DFT results

Sc4HfN4 (R-3m), (10-11) surface, 5.5 Å film
functional: GGA-PBEsol
work function φ: 3.44 eV

AuAsTe (Cm), (010) surface, 4.0 Å film
functional: HSE
work function φ: 3.87 eV

tetragonal VMo₂ (I4/mmm), (001) facet, 4.6 Å thick layer
functional: rev-vdW-DF2
work function φ: 4.20 eV

orthorhombic Rh₂Ni₃ (Immm), (001) facet, 6.4 Å thick layer
functional: HSE12s
work function φ: 3.97 eV